Calculated properties

- Au₄Be₃ (I4/mmm, #139): r2SCAN ratio of absorption cross-section to particle volume for a small sphere suspended in water at wavelengths of 400 to 700 nm 22 μm²/μm³, ratio of absorption cross-section to particle volume for a small sphere suspended in water at wavelengths of 700 to 1350 nm 2.7 μm²/μm³
- Mn₂RuSi (F4̄3m, #216): r2SCAN ratio of absorption cross-section to particle volume for a small sphere suspended in water at wavelengths of 400 to 700 nm 11 μm²/μm³, ratio of absorption cross-section to particle volume for a small sphere suspended in water at wavelengths of 700 to 1350 nm 4.5 μm²/μm³
- PdPt (I41/amd): r2SCAN ratio of absorption cross-section to particle volume for a small sphere suspended in water at wavelengths of 400 to 700 nm 12 μm²/μm³, ratio of absorption cross-section to particle volume for a small sphere suspended in water at wavelengths of 700 to 1350 nm 2.4 μm²/μm³
- BaFeSi₃ (I4mm, #107): r2SCAN ratio of absorption cross-section to particle volume for a small sphere suspended in water at wavelengths of 400 to 700 nm 14 μm²/μm³, ratio of absorption cross-section to particle volume for a small sphere suspended in water at wavelengths of 700 to 1350 nm 6.5 μm²/μm³
- CsCl-type LiMg: r2SCAN ratio of absorption cross-section to particle volume for a small sphere suspended in water at wavelengths of 400 to 700 nm 17 μm²/μm³, ratio of absorption cross-section to particle volume for a small sphere suspended in water at wavelengths of 700 to 1350 nm 5.1 μm²/μm³
- SrCaAgSi₃ (Fmmm, #69): r2SCAN ratio of absorption cross-section to particle volume for a small sphere suspended in water at wavelengths of 400 to 700 nm 10 μm²/μm³, ratio of absorption cross-section to particle volume for a small sphere suspended in water at wavelengths of 700 to 1350 nm 5.7 μm²/μm³
- GdRh₄Cd (F4̄3m, #216): r2SCAN ratio of absorption cross-section to particle volume for a small sphere suspended in water at wavelengths of 400 to 700 nm 16 μm²/μm³, ratio of absorption cross-section to particle volume for a small sphere suspended in water at wavelengths of 700 to 1350 nm 3.5 μm²/μm³
- AgAuSe (C2/m): r2SCAN ratio of absorption cross-section to particle volume for a small sphere suspended in water at wavelengths of 400 to 700 nm 7.6 μm²/μm³, ratio of absorption cross-section to particle volume for a small sphere suspended in water at wavelengths of 700 to 1350 nm 1.3 μm²/μm³
- Mg2TaPt9 (P4/mmm): r2SCAN ratio of absorption cross-section to particle volume for a small sphere suspended in water at wavelengths of 400 to 700 nm 9.3 μm²/μm³, ratio of absorption cross-section to particle volume for a small sphere suspended in water at wavelengths of 700 to 1350 nm 3.7 μm²/μm³
- ZrTe₃ (P2₁/m, #11): r2SCAN+rVV10 ratio of absorption cross-section to particle volume for a small sphere suspended in water at wavelengths of 400 to 700 nm 11 μm²/μm³, ratio of absorption cross-section to particle volume for a small sphere suspended in water at wavelengths of 700 to 1350 nm 4.8 μm²/μm³
- Ta₆NbMo₂ (C2/m, #12): r2SCAN ratio of absorption cross-section to particle volume for a small sphere suspended in water at wavelengths of 400 to 700 nm 13 μm²/μm³, ratio of absorption cross-section to particle volume for a small sphere suspended in water at wavelengths of 700 to 1350 nm 4.6 μm²/μm³
- ScCu6Ga6 (Immm): r2SCAN ratio of absorption cross-section to particle volume for a small sphere suspended in water at wavelengths of 400 to 700 nm 11 μm²/μm³, ratio of absorption cross-section to particle volume for a small sphere suspended in water at wavelengths of 700 to 1350 nm 4.5 μm²/μm³
- Ni₅GaBi (P4/mmm, #123): r2SCAN ratio of absorption cross-section to particle volume for a small sphere suspended in water at wavelengths of 400 to 700 nm 20 μm²/μm³, ratio of absorption cross-section to particle volume for a small sphere suspended in water at wavelengths of 700 to 1350 nm 3.3 μm²/μm³
- Co₂NiGa₈ (Cmmm, #65): r2SCAN ratio of absorption cross-section to particle volume for a small sphere suspended in water at wavelengths of 400 to 700 nm 14 μm²/μm³, ratio of absorption cross-section to particle volume for a small sphere suspended in water at wavelengths of 700 to 1350 nm 6.0 μm²/μm³
- Y₄ON₃ (Pm3̄m, #221): r2SCAN ratio of absorption cross-section to particle volume for a small sphere suspended in water at wavelengths of 400 to 700 nm 6.2 μm²/μm³, ratio of absorption cross-section to particle volume for a small sphere suspended in water at wavelengths of 700 to 1350 nm 38 μm²/μm³
- Sc₄MgC₂Sb (P6̄m2, #187): r2SCAN ratio of absorption cross-section to particle volume for a small sphere suspended in water at wavelengths of 400 to 700 nm 23 μm²/μm³, ratio of absorption cross-section to particle volume for a small sphere suspended in water at wavelengths of 700 to 1350 nm 6.2 μm²/μm³